Simulation summary

Within r²SCAN+rVV10, the clean α-Al2O3(0001) surface with an adsorbed Bi_6 cluster (lowest heaped or upright form) is found to have a shortest Bi-Bi bond length in the cluster of 3.01 Å, a d_min(O_surf) of 2.81 Å, a total Bader charge of the cluster of 0.18 e, a sum of the Hirshfeld spin moments of the cluster atoms of 0.0 μ_B and an energy to detach the cluster from the support with its shape held frozen (positive if bound) of 2.02 eV. Within r²SCAN+rVV10, Bi3 supported on H-capped Si(111), with a single H atom per top-layer Si atom (lowest heaped or upright form) is found to have a shortest Bi-Bi bond length in the cluster of 2.87 Å, a d_min(H_surf) of 2.97 Å, a total Bader charge of the cluster of 0.09 e, a sum of the Hirshfeld spin moments of the cluster atoms of 0.9 μ_B and an energy to detach the cluster from the support with its shape held frozen (positive if bound) of 0.40 eV. Within r²SCAN+rVV10, graphene-supported Bi_3 cluster (lowest heaped or upright form) is found to have a shortest Bi-Bi bond length in the cluster of 2.87 Å, a d_min(C_surf) of 3.74 Å, a total Bader charge of the cluster of 0.05 e, a sum of the Hirshfeld spin moments of the cluster atoms of 1.0 μ_B and an energy to detach the cluster from the support with its shape held frozen (positive if bound) of 0.38 eV. Bi_6 cluster on bare TaN(100) with a distorted cubic structure of the substrate (lowest flat-lying form) was studied in PBEsol (remark: a soft, vacancy-free slab, unlike the real crystal), where its shortest Bi-Bi bond length in the cluster equals 3.02 Å, its d_min(Ta_surf) equals 2.99 Å, its total Bader charge of the cluster equals -1.03 e, its sum of the Hirshfeld spin moments of the cluster atoms equals 0.0 μ_B and its energy to detach the cluster from the support with its shape held frozen (positive if bound) equals 9.81 eV.